Calculated properties

| crystal | case | method | remark | result |
|---|---|---|---|---|
| clean Mo(110) surface | reaction Mo(CO)6 → Mo(CO)5* + CO* at a full inhibitor layer of HCOOH (bound by HCOOH → CHO2* + ½ H2; 7.2 per nm²), 1.54 nm² cell, gas at 10 Pa | transition-state theory on r2SCAN+rVV10 | not checked against measurements; the inhibitors move aside, over an unknown barrier; with estimated vibrations | log10 of the frequency factor for reaction of the adsorbed molecule in s⁻¹ at 250 °C 9.0; log10(k/s⁻¹) from the adsorbed state at 250 °C -19.3 |
| clean Ru(0001) surface | reaction HfCp2Cl2 → Hf(C5H5)2Cl* + Cl* (HfCp2Cl2 = dichlorobis(cyclopentadienyl)hafnium) at a full inhibitor layer of acetylacetone (enol) (bound by Hacac → C5H7O2* + ½ H2; 2.5 per nm²), 1.57 nm² cell, gas at 10 Pa | transition-state theory on r2SCAN+rVV10 | not checked against measurements; from a constrained structure, not a true saddle; the inhibitors move aside, over an unknown barrier; the top may be a constrained point on the way into the layer; with estimated vibrations | log10 of the frequency factor for reaction of the adsorbed molecule in s⁻¹ at 250 °C 11.6; log10(k/s⁻¹) from the adsorbed state at 250 °C 2.8 |
| bare Cu(100) | reaction SiMe3(NMe2) → SiMe3* + NMe2* (SiMe3(NMe2) = (dimethylamino)trimethylsilane), 1.01 nm² cell, gas at 10 Pa | transition-state theory on r2SCAN+rVV10 | this method missed its lab check on sticking probabilities; a lower path may exist; with estimated vibrations | log10 of the frequency factor for reaction of the adsorbed molecule in s⁻¹ at 250 °C 12.2; log10(k/s⁻¹) from the adsorbed state at 250 °C -3.3 |
| a-SiO$_2$ (4.1 OH/nm²) | reaction O-H* + MoCl5 → O-MoCl4* + HCl at a full inhibitor layer of butylphosphonic acid (bound by BuPO3H2 + OH* → PC4H10O3* + H2O; 3.4 per nm²), less one molecule per cell,, 1.45 nm² cell, gas at 10 Pa | transition-state theory on r2SCAN+rVV10 | not checked against measurements; from a constrained structure, not a true saddle; one patch of a glass that a learned potential made; the slab has a lower form; with estimated vibrations | log10 of the frequency factor for reaction of the adsorbed molecule in s⁻¹ at 400 °C 13.2; log10(k/s⁻¹) from the adsorbed state at 400 °C -1.4 |